First-principles data

Formula, Space group, System, Theory, Remark, Specific surface energy [J m⁻²]
Pt2Sn, "I4/mmm, #139", "(100) facet, 3.9 Å slab", HSEsol, doubtful: it includes the strain energy of another functional's geometry, 1.56
L21 MnPd2In, -, "(110) facet, 4.5 Å slab", GGA-PBEsol, -, 1.31
ZrNbSi, "Pnma, #62", "(010) facet, 3.6 Å slab", PET-OMAD-S (machine-learned potential), -, 2.33
TiRhCoSn, "F-43m, #216", "(110) facet, 4.4 Å slab", GAM, not the ground state; doubtful: it includes the strain energy of another functional's geometry, 1.71